Compound, Space group, Case, Theory, Remark, Result
H/Si(111) (initially one H atop each surface Si) with 7.8 × 10¹⁴ cm⁻² of the H replaced by I, -, "recoil ejection of SiI from the surface, COM kick to SiI along the outward normal, 3 Si-Si bonds to slab, group's Si at depth 2.45 Å from topmost atom, A_cell = 1.15 nm², T = 0 K", r²SCAN+rVV10 on r²SCAN geometries, the same calculation in r2SCAN missed its lab check on differences between elements' cohesive energies, single-point removal energy of neutral SiI with no geometry optimization 6.05 eV
HZO (HfZrO4), No. 7, "Si_Hf–Sr_Hf center, polar orthorhombic phase, Hf and Zr in alternate (001) planes, charge -1, spin 1/2, about C1 symmetry, nucleus: Hf with 7 O at 2.07 to 2.21 Å, 2.14 Å from the atom with the most spin", hybrid DFT (HSE06), this charge is never the stable one; the isotropic part lacks core polarization, isotropic component of the ¹⁷⁷Hf hyperfine tensor -13.5 MHz; axial part (A∥ − A_iso)/2 of the ¹⁷⁷Hf hyperfine tensor -0.50 MHz
hexagonal gallium nitride, -, "Ca_Ga–P_N center, spin magnetic moments of 0 and 1 μB in charge states +3 and +2, respectively, metastable in charge state +2", DFT (r2SCAN), it has rearranged away from the named sites; one charge is never the lowest (negative U); the same atoms are lower as another defect; from an extrapolated curve; such values missed their lab check, "reorganization energy in charge state +3, from the optimized geometry of charge state +2 1.32 eV; reorganization energy in charge state +2, from the optimized geometry of charge state +3 2.17 eV"
V_In–2H complex near the interface of a-HfO2 on a-In2O3, -, 0.8 angstroms inside the In2O3 (amorphous) from interface 1, hybrid DFT (HSE06), one site in one model, net spin magnetic moment in charge state +3 0.00 μB
the gas-phase dissociation TeH(NiPr2) → Te(NiPr2) + H, -, -, ωB97M-V//ωB97X-D3(BJ), not checked against measurements, energy required to break the bond at T = 0 K 2.44 eV
reaction SiH3N(CH3)2* → SiH2N(CH3)2* + H* on Si-terminated MnP-type RhSi(011) (axes b < a < c) precovered with 3.8 CH2CHCH2 per nm², -, lateral cell area: 1.58 nm², optB88-vdW//rev-vdW-DF2, "the same calculation in rev-vdW-DF2 missed its lab check on clean surfaces' barriers; the layer has a lower arrangement that the search missed; the layer rearranges into a higher form than its reference, and a lower one may exist", "change in apparent activation energy relative to the clean surface, both measured from the gas phase 0.84 eV"
a-In–Ga–Zn–O with cation ratio In:Ga:Zn = 3:2:1, -, "O atom (bonded to 1 Ga and 2 Zn; 3.00 Å from the defect) at an O vacancy holding one H (charge +1; as H on metal; the missing O was bonded to 1 Ga and 3 Zn; nearest metals Ga at 1.8 Å, Zn at 2.1 Å, Zn at 2.4 Å, Zn at 2.5 Å and In at 3.2 Å)", DFT (r2SCAN), such values missed their lab check; a learned potential made the glass, C_Q (e²qQ/h) of ¹⁷O 4.31 MHz; EFG tensor asymmetry 0.47
gas-phase oxidative addition Ru(cod)(CO)2 + SiH2Cl2 → Ru(SiH2Cl)(cod)Cl(CO)2, -, "cod: 1,5-cyclooctadiene", ωB97X-D3(BJ), -, "ΔS‡ (298 K, 1 bar, singlet path, vs. separated reactants) -204.6 J/(mol K); zero-point energy of the singlet transition state relative to the separated reactants 7.0 kJ/mol"
migration of Zr atoms through the bulk iridium lattice, -, -, DFT (PBEsol), the same calculation in r2SCAN missed its lab check, Em of the Zr–vacancy complex on Ir sites 2.72 eV
a-In–Ga–Zn–O with cation ratio In:Ga:Zn = 1:4:1, -, "O atom (bonded to 1 In, 1 Ga and 2 Zn; 3.53 Å from the defect) at interstitial H (charge -1; as a hydroxyl; nearest metals Ga at 2.4 Å, Zn at 2.4 Å, Ga at 2.5 Å, Ga at 2.5 Å and In at 2.8 Å)", DFT (r2SCAN), "such values missed their lab check; a learned potential made the glass; metals trap two of the electrons, and in HSE06 such forms are almost never as stable as charge +1", C_Q (e²qQ/h) of ¹⁷O 4.15 MHz; EFG tensor asymmetry 0.27
"(110) facet of RuAl, Al/Ru-terminated, with adsorbed CN", -, lateral cell area: 1.01 nm², rev-vdW-DF2, not checked against measurements, "coverage-dependent average formation energy per adsorbate, θ = 10.9 nm⁻², relative to CH4, NH3 and H2 in the gas phase 2.54 eV; coverage-dependent average formation energy per adsorbate, θ = 11.8 nm⁻², relative to CH4, NH3 and H2 in the gas phase 2.73 eV"
bixbyite indium oxide, No. 206, "Mo_In, charge +2, spin 1/2, on the In site with 6 O at a mean 2.19 Å, about C2 symmetry, nucleus: In with 6 O at 2.17 to 2.22 Å, 5.12 Å from the atom with the most spin", PBEsol on HSE06 geometries, the isotropic part lacks core polarization, isotropic part of the ¹¹⁵In hyperfine interaction 56.7 MHz; ¹¹⁵In dipolar hyperfine coupling T (A∥ = A_iso + 2T) 0.18 MHz
the aqueous cleavage of the Si-N bond of SiH(OH)2-NHSiH3 (a cluster model of silicon nitride) by OH⁻ with N(CH3)4⁺, -, "3 further explicit waters, etchant at 1 mol/L, its parts already together, associative path", ωB97M-V/SMD//B3LYP-D4, this method missed its lab check; ωB97M-V's Si-N barriers are far below those from measured etch rates, activation free energy at 25 °C (largest rise from the reactants or any earlier minimum) 61.2 kJ/mol; log10 of the Eyring rate constant per bond (s⁻¹) at 25 °C and 1 M preassociated etchant 2.1
second transition state for Ta–O bond cleavage in TaO(OH)2-OTaO(OH)2 (Ta2O5 cluster model) by HF in aqueous solution, -, "2 further explicit waters, etchant at 1 mol/L, a path on which the metal first binds the new group; at this point: Ta-O breaks", ωB97M-V/SMD//B3LYP-D4, the vibrations don't confirm a saddle, WBI(Ta–O_leaving) 0.04; net atomic charge of the tantalum centre from intrinsic atomic orbitals 2.09 e; intrinsic atomic orbital (IAO) charge of the departing oxygen -0.80 e
α-alumina, No. 167, "Y_Al–Y_Al center, charge -1, spin 1/2, about C1 symmetry, nucleus: Y with 7 O at 2.09 to 3.02 Å, part of the defect, 3.25 Å from the atom with the most spin", hybrid DFT (HSE06), -, local spin population from Voronoi analysis 0.257 electrons; PAW-sphere s spin population of the atom 0.010 electrons; net p-electron spin within the atom's projector augmented-wave sphere 0.026 electrons; d-orbital spin population in the atom's PAW sphere 0.259 electrons; f-projected spin magnetization within the atom's PAW sphere 0.010 electrons
boundary diffusion of S in hcp Ru along the (11-22)[1-100] symmetric tilt boundary, -, -, DFT (r2SCAN), this method missed its lab check, "activation energy for diffusion along [1-100] (including any defect formation energy) 2.77 eV; activation energy for diffusion along [11-2-3] (including any defect formation energy) 2.12 eV; activation energy difference relative to bulk diffusion, along the easiest direction -0.88 eV; Qgb − Qv + E_seg (minimum over directions, E_seg < 0 for segregation) -1.76 eV"
"Si(OEt)4 adsorbed on fluorinated β-Ga2O3(010), with 2.9 terminal F and 8.7 bridging F per nm²", -, molecularly adsorbed at 0.73 per nm², r²SCAN+rVV10, "the surface is metastable, as it has a lower form", "energy cost of deforming the surface to its adsorbed geometry 1.13 eV; adsorbate preparation energy 1.72 eV; adsorbate-surface interaction energy E_int at the adsorbed geometry -5.32 eV; E_ads,nl (nonlocal dispersion part of the adsorption energy) -0.84 eV"
the reaction CH3CC* → CH2CC* + H* on Al/Cu-terminated θ-CuAl2(101), -, -, RPBE//rev-vdW-DF2, not checked against measurements, reaction energy with each species adsorbed separately 0.22 eV
low quartz (silica), -, "V_Si–H_i center, N↑ − N↓ equivalent to 2 μB at q = +1 and 1 μB at q = 0", HISS, one vibration describes it poorly; such values missed their lab check, "electron–phonon coupling strength (Huang–Rhys factor) in charge state +1, from the geometry of charge state 0 49; ħΩ (charge +1, +1/0 configuration coordinate) 54 meV; electron–phonon coupling strength (Huang–Rhys factor) in charge state 0, from the geometry of charge state +1 67; ħΩ (charge 0, +1/0 configuration coordinate) 62 meV; emission linewidth at 0 K for electron capture by the +1 charge state 0.52 eV"
wurtzite aluminum nitride, No. 186, "Sc_Al–N_i center, charge +2, spin 1/2, about Cs symmetry, nucleus: N with 3 Al at 1.86 to 1.91 Å and 1 Sc at 2.02 Å, 2.8 Å from the atom with the most spin, mean of 2 alike", hybrid DFT (HSE06), -, ¹⁴N Fermi contact hyperfine constant 1.61 MHz; dipolar hyperfine coupling T of ¹⁴N (A∥ = A_iso + 2T) 1.10 MHz; ¹⁴N quadrupole coupling constant e²qQ/h -1.08 MHz; asymmetry parameter of the electric-field-gradient (EFG) tensor 0.61; local spin population from Voronoi analysis 0.017 electrons; PAW-sphere s spin population of the atom 0.001 electrons
InP (F-43m) with C replacing 1.56% of the In atoms (3.1×10²⁰ cm⁻³), -, "neutral-dopant supercell, cell held at the pristine r2SCAN+rVV10 lattice, point symmetry 3m at the site, spin-orbit coupling omitted", TASK on r²SCAN geometries, "not checked against measurements; another form is close in energy, and other methods may prefer it", theoretical center of gravity of the minority-spin in-gap impurity band relative to the valence-band maximum 1.36 eV; theoretical minority-spin in-gap impurity band minimum (energy above the VBM) 1.26 eV; theoretical top of the minority-spin in-gap impurity band relative to the VBM 1.40 eV; percentage occupancy of the spin-down (minority) impurity band in the gap 0.0 %; degree of localisation on C of the minority-spin impurity band in the gap 29 %; contribution from the neighbours of C to the impurity band in the band gap (minority spin) 16 %
"initially bare tetragonal SrTiO3(001), TiO2-ended, after replacing 5.0 O per nm² by 2 Br each", -, "removal of one surface atom as TiBr4(g), 1.21 nm² cell", HSE06//r²SCAN+rVV10, "not checked against measurements; a rebuilt layer, which a real surface needn't reach; an upper bound", "energy required for removal at the least strongly held site found, any ligands being taken from the surface 1.14 eV"
O vacancy near the interface of m-HfO2(001) on a-SiO2, -, "within monoclinic HfO2, 0.8 Å away from interface no. 2", DFT (r2SCAN), one site in one model; one charge is only metastable; a lower electronic state wasn't relaxed; the same calculation in HSE06 missed its lab check, ε(-1/-2) − E_VBM (monoclinic HfO2) 5.06 eV
"adsorbed Ta monomer on compressively strained Pt(111) (1.5%, biaxial)", -, -, r²SCAN+rVV10, this method missed its lab check on metal adatoms; the program warned about an electronic state, "adatom adsorption energy E_ads (gas-phase atom as zero, negative if bound) -8.076 eV"